First-principles data

r²SCAN+rVV10 gives Ba<sub>3</sub>H<sub>5</sub>Cl [#160] a ρ<sub>calc</sub> of 4.04 g/cm^3, an energy above the convex hull of competing phases of 64 meV atom⁻¹ and a cohesive energy (E<sub>coh</sub>) of 3.21 eV atom⁻¹.
PBE gives LaIrAl4Si2 [P4/mmm] a ρ<sub>calc</sub> of 5.56 g/cm^3, an energy above the convex hull of competing phases of -62 meV atom⁻¹, a cohesive energy (E<sub>coh</sub>) of 4.96 eV atom⁻¹ and a total density of states (TDOS) at E<sub>F</sub> of 0.33 per eV per atom.
r2SCAN gives RbK2VO4 [Cc] a ρ<sub>calc</sub> of 3.12 g/cm^3, an energy above the convex hull of competing phases of 37 meV atom⁻¹ and a cohesive energy (E<sub>coh</sub>) of 4.63 eV atom⁻¹.
r²SCAN+rVV10 gives rubidium dititanate (Rb<sub>2</sub>Ti<sub>2</sub>O<sub>5</sub>) [#12] a ρ<sub>calc</sub> of 3.92 g/cm^3, an energy above the convex hull of competing phases of -2 meV atom⁻¹ and a cohesive energy (E<sub>coh</sub>) of 5.81 eV atom⁻¹.
r²SCAN+rVV10 gives Zr<sub>2</sub>CN<sub>4</sub> [#164] a ρ<sub>calc</sub> of 4.76 g/cm^3, an energy above the convex hull of competing phases of -70 meV atom⁻¹ and a cohesive energy (E<sub>coh</sub>) of 6.88 eV atom⁻¹.
r2SCAN gives PtNiTa [#151] a ρ<sub>calc</sub> of 16.60 g/cm^3, an energy above the convex hull of competing phases of 45 meV atom⁻¹, a cohesive energy (E<sub>coh</sub>) of 6.64 eV atom⁻¹ and a total density of states (TDOS) at E<sub>F</sub> of 0.50 per eV per atom.
When CuFeSe2 (I-42d) is measured, the density is 5.45 g/cm³ (eskebornite, X-ray density). r2SCAN gives chalcopyrite copper iron selenide a ρ<sub>calc</sub> of 5.46 g/cm^3 and a cohesive energy (E<sub>coh</sub>) of 3.76 eV atom⁻¹.
r2SCAN predicts that Cr<sub>2</sub>Li<sub>4</sub>H<sub>13</sub> [#1] has a ρ<sub>calc</sub> of 1.51 g/cm^3, an energy above the convex hull of competing phases of 81 meV atom⁻¹ and a cohesive energy (E<sub>coh</sub>) of 2.45 eV atom⁻¹.
r2SCAN predicts that W<sub>4</sub>Na<sub>3</sub>O<sub>13</sub> [#139] has a ρ<sub>calc</sub> of 6.93 g/cm^3, a cohesive energy (E<sub>coh</sub>) of 5.90 eV atom⁻¹ and a total density of states (TDOS) at E<sub>F</sub> of 0.058 per eV per atom.
r2SCAN predicts that V5GaSb2 [I4/mcm] has a ρ<sub>calc</sub> of 7.22 g/cm^3.
r2SCAN predicts that Pd<sub>2</sub>Ni<sub>5</sub>Y<sub>12</sub> [#44] has a ρ<sub>calc</sub> of 5.76 g/cm^3, a cohesive energy (E<sub>coh</sub>) of 4.61 eV atom⁻¹ and a total density of states (TDOS) at E<sub>F</sub> of 0.95 per eV per atom.
As measured, GdB12 (Fm-3m) has a density of 4.475 g/cm³ (cubic, theoretical density). r2SCAN predicts that gadolinium dodecaboride (GdB<sub>12</sub>) [#225] has a ρ<sub>calc</sub> of 4.50 g/cm^3, an energy above the convex hull of competing phases of 13 meV atom⁻¹, a cohesive energy (E<sub>coh</sub>) of 6.28 eV atom⁻¹ and a total density of states (TDOS) at E<sub>F</sub> of 0.08 per eV per atom.